Calculated properties

formula & space group & case & theory & remark & result \\
\hline
gas-phase electron-impact dissociative ionization e + CCl$_2$I$_2$ → CClI$_2$⁺ + Cl + 2e & - & - & ωB97M-V//ωB97X-D3(BJ) & - & thermochemical threshold at 0 K 10.52 eV \\
loss of one H atom from adsorbed SiH$_4$ to the Rh(111) surface, leaving SiH$_3$* and H*, at a chlorine precoverage of 7.0 atoms per nm² & - & 1.01 nm² cell & optB88-vdW//rev-vdW-DF2 & the same calculation in rev-vdW-DF2 missed its lab check on clean surfaces' barriers & apparent activation barrier, referenced to the gas-phase reactant -0.92 eV \\
formation of SiCl$_3$* and dmap* from SiCl$_3$OCH(CH$_2$N(CH$_3$)$_2$)(CH$_3$)* on the Ni-terminated (100) facet of δ-Ni$_2$Si (indexed with b < a < c) & - & dmap: 1-dimethylamino-2-propoxide & r2SCAN+rVV10//rev-vdW-DF2 & the same calculation in rev-vdW-DF2 missed its lab check; it probably has a faster way to split; DFT didn't follow the whole path & activation energy (E$_a$) relative to the adsorbed reactant state 0.91 eV; apparent activation barrier, referenced to the gas-phase reactant -1.09 eV \\
Hf2Pd & Fd-3m & r2SCAN structure & PBEsol + Boltzmann transport with a constant relaxation time & the same calculation in r2SCAN missed its lab check on Hall coefficients for a constant mean free path; it has a gap, or nearly one, in some functional, so may be no metal & ordinary low-field Hall coefficient R$_H$ at 295 K (negative for electrons) 5.56 ×10⁻¹⁰ m³/C \\